Computed values

bare Mo(110) versus dried amorphous SiO2, with strained, exposed Si and 1.4 free OH per nm², initial uptake of Mo(CO)6 with no inhibitor, under 10 Pa of precursor by transition-state theory on optB88-vdW//r²SCAN+rVV10 (no better than guessing on published processes) (remark: r2SCAN+rVV10 missed its lab check on sticking probabilities; first steps on ideal surfaces, not a film's selectivity; one patch of a glass that a learned potential made; the slab has a lower form; this approach missed its lab check on selectivity; uptake on Mo(110) may be too high) => log10 of the uptake rate on Mo(110) over that on dried SiO2 (150 °C) 9.9, log10 of the uptake rate on Mo(110) over that on dried SiO2 (250 °C) 8.7, log10 of the uptake rate on Mo(110) over that on dried SiO2 (350 °C) 7.9